Simulation summary

| compound | space group | case | method | remark | formation enthalpy [eV] |
|---|---|---|---|---|---|
| AuAg8In3 | P3m1 | neutral In-on-Au antisite, 48-atom cell, from the pure elements | rMS-RPBEl | doubtful: it includes the strain energy of another functional's geometry | -0.45 |
| orthorhombic In2Al2NAs3 | Amm2, No. 38 | neutral missing aluminum atom, 32-atom host supercell, chemical potentials taken from the elemental phases | HSE | doubtful: it includes the strain energy of another functional's geometry | 3.91 |
| tetragonal Zr4AuGa | P4/mcc, No. 124 | neutral interstitial gold, 24-atom host supercell, chemical potentials taken from the elemental phases | r2SCAN+D3(BJ)-ATM | doubtful: it includes the strain energy of another functional's geometry | 1.80 |
| trigonal Sr3PtIn3Sn2 | P31m, No. 157 | neutral missing tin atom, 27-atom host supercell, chemical potentials taken from the elemental phases | GGA-PBEsol | doubtful | 1.13 |
| tetragonal Y2CuCo3Ge4 | P-4m2, No. 115 | neutral interstitial boron atom, 30-atom host supercell, chemical potentials taken from the elemental phases | r²SCAN | doubtful | 1.53 |
| monoclinic ordered GaSe0.75S0.25 | C2/m, No. 12 | neutral antisite selenium on the gallium sublattice (site 4 of 4), 32-atom host supercell, chemical potentials taken from the elemental phases | r2SCAN+rVV10 | - | 2.74 |
| tetragonal Cu3Sn | I4/mmm, No. 139 | neutral interstitial carbon atom, 32-atom simulation cell, Sn-rich chemical potentials | r2SCAN+D3(BJ)-ATM | - | 3.25 |
| trigonal Hf3Ta2S3Se7 | P3m1, No. 156 | neutral missing sulfur atom (site 1 of 3), 45-atom host supercell, chemical potentials taken from the elemental phases | optB88-vdW | doubtful: it includes the strain energy of another functional's geometry | 3.37 |
| tetragonal Pt9Zn2In | P4/mmm, No. 123 | neutral missing platinum atom (site 2 of 4), 24-atom host supercell, chemical potentials taken from the elemental phases | r2SCAN+SOC | doubtful: it includes the strain energy of another functional's geometry | 1.18 |
| Cd3Zn3S2Se4 | P3m1 | neutral Se-on-S antisite (next to 4 Cd), 48-atom cell, from the pure elements | PET-OMat-S+D3(BJ) (machine-learned potential) | - | 0.35 |
| tetragonal Sr2Au3Ga4Bi | P-4m2, No. 115 | neutral missing gallium atom (site 1 of 3), 30-atom host supercell, chemical potentials taken from the elemental phases | HSE | doubtful: it includes the strain energy of another functional's geometry | 1.36 |
| tetragonal Ti3Pt5 | P4/mmm, No. 123 | neutral missing platinum atom (next to 2 Pt and 8 Ti), 32-atom simulation cell, Pt-rich chemical potentials | GGA-PBEsol | - | 2.62 |
| rhombohedral LiBa5Nb4O15 | R-3m, No. 166 | neutral missing oxygen atom (site 3 of 3), 25-atom host supercell, chemical potentials taken from the elemental phases | r2SCAN+rVV10 | - | 6.69 |
| orthorhombic Mg2Au | Pnma, No. 62 | neutral interstitial magnesium, 24-atom simulation cell, Mg-rich chemical potentials | r²SCAN | doubtful: the cell, or its vacuum, may be too small for this result | 1.57 |
| trigonal Mg3Pd4Al2 | P-3m1, No. 164 | neutral missing magnesium atom (8-fold site), 36-atom host supercell, chemical potentials taken from the elemental phases | GGA-PBEsol | - | 2.04 |
| scheelite-type CaSeO4 | - | neutral missing calcium atom, 24-atom host supercell, chemical potentials taken from the elemental phases | rev-vdW-DF2 | doubtful: it includes the strain energy of another functional's geometry | 11.42 |
| Sn4Si4CGe7 | Pm | neutral Si vacancy (site 3 of 4), 32-atom cell, from the pure elements | LDA | doubtful: it includes the strain energy of another functional's geometry | 1.64 |
| tetragonal TiTaNbRu3 | P4mm, No. 99 | neutral antisite tantalum on the ruthenium sublattice (next to 4 Nb, 5 Ru and 4 Ta), 24-atom host supercell, chemical potentials taken from the elemental phases | GGA-PBEsol | - | 0.38 |
| monoclinic PtV2Se6 | C2/m, No. 12 | neutral interstitial vanadium, 27-atom host supercell, chemical potentials taken from the elemental phases | HSE06+D3(BJ) | doubtful: it includes the strain energy of another functional's geometry | -3.13 |
| tetragonal ordered Mg0.25Zn0.75Pd | P4/mmm, No. 123 | neutral missing magnesium atom, 32-atom host supercell, chemical potentials taken from the elemental phases | vdW-DF2 | doubtful: it includes the strain energy of another functional's geometry | 0.90 |
| tetragonal La2CoNiN | P4/mmm, No. 123 | neutral antisite cobalt on the lanthanum sublattice, 30-atom host supercell, chemical potentials taken from the elemental phases | GGA-PBEsol | doubtful: the cell's symmetry or starting geometry may have kept it from a lower structure | 3.72 |
| trigonal CsLaPbF6 | P3, No. 143 | neutral interstitial hydrogen atom, 27-atom host supercell, chemical potentials taken from the elemental phases | GGA-PBEsol | - | 1.88 |
| orthorhombic ScZnGaAl | Pmmm, No. 47 | neutral interstitial carbon atom, 32-atom host supercell, chemical potentials taken from the elemental phases | r2SCAN+SOC | doubtful: it includes the strain energy of another functional's geometry | 0.85 |
| MgPdGa | P-6m2 | neutral Ga-on-Pd antisite, 36-atom cell, from the pure elements | r2SCAN+SOC | doubtful | 1.27 |
| orthorhombic Na3NbS2Se2 | Fmm2, No. 42 | neutral antisite niobium on the sodium sublattice (14-fold site), 32-atom host supercell, chemical potentials taken from the elemental phases | r²SCAN | - | 3.11 |
| trigonal K3TiNb2O9 | P-3m1, No. 164 | neutral antisite niobium on the potassium sublattice (site 2 of 2), 30-atom host supercell, chemical potentials taken from the elemental phases | mBEEF | doubtful: it includes the strain energy of another functional's geometry | -2.23 |
| trigonal CsAu3S2 | P-3m1, No. 164 | neutral interstitial oxygen atom, 36-atom host supercell, chemical potentials taken from the elemental phases | r²SCAN | - | -0.01 |
| triclinic NiTeO4 | P-1, No. 2 | neutral missing oxygen atom (next to 2 Ni and 1 Te), 36-atom host supercell, chemical potentials taken from the elemental phases | r²SCAN | - | 1.66 |
| Rb2CoSe2 | Ibam | neutral Se vacancy, 30-atom cell, from the pure elements | GGA-PBEsol | not the ground state | 2.21 |
| ScIn2Al2N5 | Cm | neutral In vacancy (site 1 of 2), 30-atom cell, from the pure elements | PET-OMat-S (machine-learned potential) | - | 3.42 |
| triclinic In4Al3P6As | P1, No. 1 | neutral missing indium atom (site 1 of 4), 28-atom host supercell, chemical potentials taken from the elemental phases | GGA-PBEsol | doubtful: it relaxed to a cell whose proportions differ from the given one's by over 8% | 4.09 |
| tetragonal Ca2Ir4ZnGe3 | P-4m2, No. 115 | neutral missing calcium atom, 30-atom host supercell, chemical potentials taken from the elemental phases | HSE | doubtful: it includes the strain energy of another functional's geometry | 3.71 |